First-principles data

[r²SCAN] trigonal LiBa2Sn6 (P-3m1, no. 164): bulk modulus = 35 GPa
[r²SCAN] Lu3PtAl3Ge2 (P-62m): bulk modulus = 106 GPa
[r²SCAN+rVV10] rhombohedral ZnIn2SnO6 (R3, no. 146): bulk modulus = 183 GPa
[r²SCAN] RbSrNb2O6 (P4/mmm): bulk modulus = 193 GPa
[r²SCAN] K4ThO4 (C2/m): bulk modulus = 32 GPa
[r²SCAN] triclinic Ga2AlAsTe3 (P1, no. 1): bulk modulus = 38 GPa
[r²SCAN] kesterite Cu2ZnGeS4: bulk modulus = 83 GPa
[r²SCAN+rVV10] tetragonal CuAl2Se4 (I-4, no. 82): bulk modulus = 39 GPa
[r²SCAN+U+rVV10] triclinic NiV2O6: bulk modulus = 114 GPa
[r²SCAN] monoclinic BaTe4O9 (C2/c, no. 15): bulk modulus = 34 GPa
[r²SCAN] tetragonal CaPd4P2 (P42/mnm, no. 136): bulk modulus = 144 GPa
[r²SCAN] orthorhombic FeCoB (Fmmm, no. 69): bulk modulus = 264 GPa
[r²SCAN] Gd4TiO4Se4 (C2/m): bulk modulus = 78 GPa
[r²SCAN] rhombohedral NaSbTe2 (R-3m, no. 166): bulk modulus = 31 GPa
[r²SCAN] CsNbN2 (Fd-3m): bulk modulus = 104 GPa
[r²SCAN+rVV10] CaCd3Se4 (I-42m): bulk modulus = 48 GPa
[r²SCAN] monoclinic Ag3FeV2O8 (C2/c, no. 15): bulk modulus = 94 GPa
[r²SCAN+rVV10] rhombohedral AgSn4Se8 (R-3m, no. 166): bulk modulus = 40 GPa
[r²SCAN+rVV10] tetragonal BiScO4 (I41md, no. 109): bulk modulus = 166 GPa
[r²SCAN] orthorhombic CeV2O5 (Pbam, no. 55): bulk modulus = 174 GPa
[r²SCAN+rVV10] orthorhombic Ba2Sn2Bi (Immm, no. 71): bulk modulus = 37 GPa
[r²SCAN+rVV10] monoclinic Ag2HgSiSe2S2 (C2, no. 5): bulk modulus = 44 GPa
[r²SCAN] monoclinic KLiSi2O5 (P21, no. 4): bulk modulus = 46 GPa
[r²SCAN] HgBeSe2 (I-42d): bulk modulus = 63 GPa
[r²SCAN] trigonal Fe2Ni7 (P-31m, no. 162): bulk modulus = 207 GPa
[r²SCAN] monoclinic MnNi5 (C2/m, no. 12): bulk modulus = 186 GPa
[r²SCAN] MgIr2Be2 (P4/mbm): bulk modulus = 193 GPa
[r²SCAN+rVV10] rhombohedral GeSb2S4 (R3m, no. 160): bulk modulus = 36 GPa
[r²SCAN+rVV10] orthorhombic CuGaSeS (I212121, no. 24): bulk modulus = 81 GPa
[r²SCAN] rhombohedral Lu3Mg2CrS8 (R-3m, no. 166): bulk modulus = 72 GPa
[r²SCAN+U] LiVSi2O6 (C2/c): bulk modulus = 133 GPa
[r²SCAN] tetragonal Zr2AgCd (P4mm, no. 99): bulk modulus = 104 GPa